Crystal	Space group	System	Theory	Remark	Formation enthalpy [eV]
LaZn2Al2	I4/mmm	neutral Al vacancy, 25-atom cell, from the pure elements	hybrid DFT (HSE06)	doubtful: it includes the strain energy of another functional's geometry	1.87
AlAsB₅P₅	Pm	neutral phosphorus-site vacancy (site 3 of 5), relative to the pure elements, supercell of 24 atoms	DFT-LDA	doubtful: it includes the strain energy of another functional's geometry	4.10
Br₉Cs₅Nb₂S₄	Immm	neutral niobium-site vacancy, relative to the pure elements, supercell of 40 atoms	hybrid DFT (HSE06)	-	6.23
CdO₃Ti	Pmc2₁	neutral titanium-site vacancy, relative to the pure elements, supercell of 40 atoms	DFT (r2SCAN)	-	15.94